First-principles data

formula & system & theory & remark & energy relative to the polar form [meV per 8-atom cell] \\
\hline
an NbOI2-type monolayer of NbOCl2 & in a form with no polar shift, on the polar form's lattice & DFT (r2SCAN) & not checked against measurements & 56.48 \\
monolayer NbOBr₂ (NbOI₂ type) & at -2% strain along the halogen-bridged axis with the other axis held, in a form with the cell's two metals shifted opposite ways, on the polar form's lattice & DFT-PBEsol & not checked against measurements & 7.10 \\